Calculated properties

orthorhombic InCo2ReZr4Sc8Si2 (Immm, orthorhombic) | r2SCAN | density: 5.39 g/cm^3 | energy above the lowest-energy combination of other phases: 64 meV/atom | E_coh: 5.05 eV atom⁻¹ | DOS at EF: 0.60 per eV per atom
orthorhombic Bi3Pt5La2 (Ibam, orthorhombic) | r2SCAN | density: 13.08 g/cm^3 | energy above the lowest-energy combination of other phases: 154 meV/atom | E_coh: 5.00 eV atom⁻¹ | DOS at EF: 0.47 per eV per atom
monoclinic GaSi3Sb (Cc, monoclinic) | HSE06 with spin-orbit coupling | calculated E_gap: 0.82 eV
beta-MoAg2O4 | r2SCAN+U+rVV10, with faces that a learned potential relaxed and DFT didn't | nanoparticle formation energy ΔEf at a size of 5 nm, using slab models relaxed only with a machine-learned interatomic potential: -1.148 eV atom⁻¹
hexagonal Mo10Ti3KS26 (P63/m, hexagonal) | r2SCAN | compression modulus: 25 GPa
W3Mo2O15 (R3c) | r2SCAN+U+rVV10 | compression modulus: 47 GPa
orthorhombic Sr2ScO5B(011) slab (Ima2, orthorhombic) | r2SCAN | γ_surf: 1.22 J/m²
orthorhombic Fe2Mn2Sr6O13 (Cmmm, orthorhombic) | r2SCAN | net magnetic moment μ: 0.00 μB per atom